{"formula": "a-HfO2 (6.7 OH/nm²)", "case": "Xe atom (no bond to the surface) of reacted XeF2 (split into Xe (with no bond to the surface) and 2 × F (on Hf)), coverage 0.84 per nm²", "xc": "PBEsol ΔSCF on r2SCAN+rVV10 geometries", "remark": "not checked against measurements; one small patch, and a learned potential made the glass; other products may be lower", "Xe 3d5/2 binding energy shift relative to Xe bonded to 2 F in gas-phase XeF2 [eV]": -4.90}
{"formula": "half-monolayer (2×1) phase of O in triply coordinated sites on Mo(110)", "case": "Xe atom (no bond to the surface) of reacted XeF2 (split into Xe (with no bond to the surface) and 2 × F (on Mo)), coverage 0.89 per nm²", "xc": "r2SCAN ΔSCF on r2SCAN+rVV10 geometries", "remark": "not checked against measurements; other products may be lower", "XPS chemical shift of Xe 3d5/2 vs. Xe bonded to 2 F in XeF2(g) (adsorbate-free surface work function added) [eV]": -4.68, "Xe 3d5/2 BE shift due to initial-state effects, relative to Xe with bonds to 2 F in XeF2 vapor, with the adsorbate-free surface's WF added [eV]": -3.04, "screening contribution to the Xe 3d5/2 binding energy shift with respect to Xe bound to 2 F in gaseous XeF2, with the work function of the adsorbate-free surface added [eV]": -1.64}
{"formula": "dried amorphous SiO2 substrate with exposed, strained silicon sites and 1.4 × 10¹⁴ free OH groups per cm²", "case": "Xe atom (in FXe; bonded to F, and to O of the surface) of reacted XeF2 (split into FXe (on O) and F (on Si)), coverage 0.69 per nm²", "xc": "r2SCAN ΔSCF on r2SCAN+rVV10 geometries", "remark": "not checked against measurements; one small patch, and a learned potential made the glass; the surface is metastable, as it has a lower form; other products may be lower; less sure, as electrons probably drifted into a level that the hole pulls down", "Xe 3d5/2 binding energy shift relative to Xe bonded to 2 F in gas-phase XeF2 [eV]": -1.27, "final-state contribution to the Xe 3d5/2 core-level shift relative to Xe bonded to 2 F in gas-phase XeF2 [eV]": -1.26}
{"formula": "clean InP(110)", "case": "Xe atom (no bond to the surface) of reacted XeF2 (split into Xe (with no bond to the surface), F (on P) and F (on In)), coverage 0.68 per nm²", "xc": "PBEsol ΔSCF on r2SCAN+rVV10 geometries", "remark": "not checked against measurements; other products may be lower", "Xe 3d5/2 binding energy shift relative to Xe bonded to 2 F in gas-phase XeF2 [eV]": -4.24}
{"formula": "pristine iridium (111) substrate", "case": "Xe atom (bonded to Ir of the surface) of reacted XeF2 (split into Xe (on Ir) and 2 × F (on Ir)), coverage 0.98 per nm²", "xc": "r2SCAN ΔSCF on r2SCAN+rVV10 geometries", "remark": "not checked against measurements; other products may be lower", "XPS chemical shift of Xe 3d5/2 vs. Xe bonded to 2 F in XeF2(g) (adsorbate-free surface work function added) [eV]": -4.98, "Xe 3d5/2 BE shift due to initial-state effects, relative to Xe with bonds to 2 F in XeF2 vapor, with the adsorbate-free surface's WF added [eV]": -2.33, "screening contribution to the Xe 3d5/2 binding energy shift with respect to Xe bound to 2 F in gaseous XeF2, with the work function of the adsorbate-free surface added [eV]": -2.65}
{"formula": "H/Si(110) (1 ML, one H on each top Si)", "case": "Xe atom (no bond to the surface) of reacted XeF2 (split into Xe (with no bond to the surface) and 2 × F (on Si)), coverage 0.80 per nm²", "xc": "HSE06 ΔSCF on r2SCAN+rVV10 geometries", "remark": "not checked against measurements; other products may be lower", "Xe 3d5/2 binding energy shift relative to Xe bonded to 2 F in gas-phase XeF2 [eV]": -4.79}
{"formula": "bare Cu(111)", "case": "Xe atom (no bond to the surface) of reacted XeF2 (split into Xe (with no bond to the surface) and 2 × F (on Cu)), coverage 1.14 per nm²", "xc": "PBEsol ΔSCF on r2SCAN+rVV10 geometries", "remark": "not checked against measurements; other products may be lower", "XPS chemical shift of Xe 3d5/2 vs. Xe bonded to 2 F in XeF2(g) (adsorbate-free surface work function added) [eV]": -4.64}
{"formula": "bare CoSi2(111), ending in a Si-Co-Si trilayer", "case": "Xe atom (no bond to the surface) of reacted XeF2 (split into Xe (with no bond to the surface) and 2 × F (on Si)), coverage 0.91 per nm²", "xc": "RPBE ΔSCF on r2SCAN+rVV10 geometries", "remark": "not checked against measurements; other products may be lower", "XPS chemical shift of Xe 3d5/2 vs. Xe bonded to 2 F in XeF2(g) (adsorbate-free surface work function added) [eV]": -4.59}